Calculated properties

Within rVV10, monoclinic TiVSn2S8 (P2/m) is found to have a lowest optical-branch frequency at the BZ center (negative for an imaginary mode) of -166.9 1/cm.
Within PET-OMat-S (machine-learned potential), rhombohedral CdHgZn3Te5 (R3m) is found to have a C44 of 15.31 GPa, an isotropic Poisson ratio (VRH) of 0.303, an aggregate compressional wave velocity V_P of 3.208 km s⁻¹, a S-wave velocity of the polycrystalline material of 1.707 km s⁻¹ and a Debye temperature from elastic wave velocities of 178.3 K.
The point defect Zr_Ba (site 1 of 2) in rhombohedral Ba2PtCu (R3m) (1 in 14) was studied in r2SCAN+SOC, where its DOS near E_F (about ±0.4 eV) equals 0.735 states/eV per atom.
Within HSE, a (10-11) slab of rhombohedral Rh2ZnSn4 (R-3m) (7.4 Å film) is found to have a theoretical energy gap of 0.00 eV.
The point defect Ca_Y in cubic YHfCo4 (F-43m) (1 in 4) was studied in GGA-PBEsol (remark: doubtful: two programs disagree under PBEsol), where its M_tot per cell equals 12.04 μ_B.
Within HSE, a (110) slab of monoclinic Ag2Cu3F8 (C2/m) (15.3 Å film) is found to have a magnetic moment per atom of 0.23 μ_B/atom.
trigonal Mg3IrCu2 (P-3m1) was studied in TM, where its DOS near E_F (about ±0.4 eV) equals 0.321 states/eV per atom.
Within r²SCAN, a (11-20) slab of rhombohedral NaYSSe (R3m) (4.0 Å film) is found to have a surface energy σ of 0.68 J m-2.
A (100) slab of tetragonal Na2LiPSe4 (I-4) (14.2 Å film) was studied in HISS, where its electron affinity (EA) equals 3.65 eV.
Within LDA, the point defect Cl_i (q = 0) in rhombohedral Na2CdSnCl6 (R3) (40-atom cell, from the pure elements) (remark: doubtful: it includes the strain energy of another functional's geometry) is found to have a formation enthalpy of 0.13 eV.
A (100) slab of orthorhombic ScBiO3 (Pnma) (8.8 Å film) was studied in r2SCAN+D3(BJ)-ATM, where its electron affinity (EA) equals 3.17 eV.
Within BEEF-vdW, a (001) slab of tetragonal Cu4MnTe4 (I-42m) (11.8 Å film) is found to have a DOS near E_F (about ±0.2 eV) of 0.465 states/eV per atom, a spin polarization near E_F of 41.99 % and a largest atomic spin magnetic moment of 3.569 μ_B.